Computed values

Li25CaBi9 (space group P63/mcm) by HSE06 => calculated bandgap energy 0.74 eV
Ba3IrO6 (space group P63/mmc) by r2SCAN => calculated bandgap energy 0.89 eV
Ag3AlGe2 (space group P63/mmc) by r2SCAN => calculated bandgap energy 0.00 eV
As25Ga27N2 (space group P1) by HSE06 => calculated bandgap energy 0.85 eV